| compound | symmetry | functional | result |
|---|---|---|---|
| NbAlB | Cmcm | r2SCAN meta-GGA | real part of the dielectric function at 633 nm 15; ε_2 at 633 nm 13 |
| Sr₄Ga(CN₂)N₃ | P2₁/c | r2SCAN meta-GGA | electron occupation of the 2p subshell per nitrogen atom 4.4; occupied N 2p band centre relative to the VBM -2.55 eV |